First-principles data

Task: estimate the r²SCAN result for neutral v_{Zn} in NiPd11Zn4 (P-42m).
Answer: vacancy-induced change in total magnetic moment 0.23 Bohr magnetons

Q: What does r2SCAN+rVV10 give for As2Te (P-3m1)?
A: The crystal density is 6.16 g cm⁻³, the energy above the convex hull of competing phases is 51 meV per atom, the cohesive energy E_c is 2.83 eV/atom and the Fermi-level density of states is 0.05 per eV per atom.

Q: What does r²SCAN give for CuSc7S6 (R-3)?
A: The volume is 17.8 Å^3/atom.

Q: What does r²SCAN give for Ti4GaC3 MAX phase?
A: The crystal density is 5.18 g cm⁻³, the energy above the convex hull of competing phases is -3 meV per atom, the cohesive energy E_c is 6.49 eV/atom and the Fermi-level density of states is 0.22 per eV per atom.

Task: estimate the r²SCAN result for Y4Th3RuGe2Si10 (Pm).
Answer: crystal density 6.42 g cm⁻³, cohesive energy E_c 5.47 eV/atom and Fermi-level density of states 0.346 per eV per atom

Q: What does HSE06 with spin-orbit coupling where it matters give for Zn4Be6Ge3Si7N20 (Pm) (carriers: electrons)?
A: The electron effective mass is 0.46 mₑ.

Task: estimate the r²SCAN result for Ti9C8 (R-3).
Answer: B_0 228 GPa

Q: What does r²SCAN give for Co2GaSnGe (P3m1)?
A: The B_0 is 140 GPa.

Task: estimate the r²SCAN result for Sr2Ca7N6 (Cm).
Answer: formation energy from the elements -0.86 eV/atom

Q: What does r²SCAN give for the (100) NdIr2Si2 surface (P4/nmm)?
A: The surface energy σ is 1.75 J m⁻².

Task: estimate the r²SCAN result for Hf3As2 (Pnma).
Answer: formation energy from the elements -1.02 eV/atom

Q: What does r2SCAN+rVV10 give for Sc2Se3 (Fddd)?
A: The crystal density is 4.55 g cm⁻³, the energy above the convex hull of competing phases is -99 meV per atom and the cohesive energy E_c is 5.28 eV/atom.
When it is measured, the density is 4.55 g/cm³ (Sc2S3 type, orthorhombic, 298 K) and the cohesive energy is 4.91 eV per atom (heats of formation).

Q: What does r²SCAN give for SrIr2BeB (P4/mmm)?
A: The magnetic moment is 0.00 μB per atom.

Task: estimate the r²SCAN result for the (110) surface of LiRh3Cu4In8 (Pm-3m).
Answer: CO2 adsorption energy ΔE_ads in the molecular state from r2SCAN -0.94 eV

Q: What does r²SCAN give for Hf3B4Bi (P-6m2)?
A: The magnetic moment is 0.00 μB per atom.

Task: estimate the a learned potential, on a structure that the potential relaxed and DFT didn't result for Rb2Y4Ti4O15 (P42/mcm).
Answer: equilibrium volume V_0 from ML force field relaxation only (no DFT relaxation) 14.77 Å^3/atom, E_f (MLIP energy and geometry, not DFT-relaxed) -3.406 eV/atom and ML-potential decomposition energy (negative if stable, structure relaxed by the potential and not by DFT) 59 meV per atom